First-principles data

According to HSE06 hybrid DFT, the Ga_In defect in InNb3 [P4/mmm] (substituted fraction x = 1/8) has a density of states within about 0.4 eV of the Fermi level of 0.469 states/eV per atom.

At the MACE-MPA-0 (machine-learned potential) level, Pt3Pd3Ge8 [P2/m] shows a bulk modulus of 111 GPa.

At the DFT (PBEsol) level, the Br_S defect (site 1 of 3) in LuLa3BeS7 [P6_3] (substituted fraction x = 1/14) shows a substitution energy of 0.34 eV.

At the HSE06 hybrid DFT level, a (11-20)-oriented surface of InHgCsCl6 [P312] (film 10.1 angstroms in thickness) shows an electron affinity of 4.02 eV.

According to r2SCAN meta-GGA, TiZrSr2O6 [C2/m] has a lattice constant a of 9.801 Å, a lattice constant b of 5.670 Å and a lattice constant c of 5.700 Å.

At the HSE06 hybrid DFT level, the (11-20) surface of Au3Sb2 [R-3m] (4.0 Å film) shows a work function of 4.56 eV.

According to PET-MAD-S 1.6 (machine-learned potential), the (010) surface of Pd4CuIn [C2/m] (7.6 Å film) has a surface energy of 1.60 J/m².

At the HSE06 hybrid DFT level, Ti2MoHf2S5Se5 [Cm] shows a density of states within about 0.4 eV of the Fermi level of 0.093 states/eV per atom, a spin polarisation near the Fermi level of 43.23 % and a largest spin moment on one atom of 1.518 μB.

At the SG4 level, a (11-20)-oriented surface of MoZnN2 [P6_3mc] (film 4.3 angstroms in thickness) shows an ionization potential of 4.56 eV.

At the r²SCAN+D3(BJ)-ATM level, a neutral Bi vacancy in BiGaO3 [Cm] (30-atom cell) shows a net spin moment of the cell of 1 μB and a largest spin moment on one atom of 0.226 μB.

At the r²SCAN+rVV10 level, NiPt2Fe3 [C2/m] (remark: doubtful: it includes the strain energy of another functional's geometry) shows an energy of formation of -0.19 eV per atom.

According to PET-OMat-S (machine-learned potential), the Na_In defect in chalcopyrite InAgS2 [I-42d] (substituted fraction x = 1/8) has a substitution energy of 1.17 eV.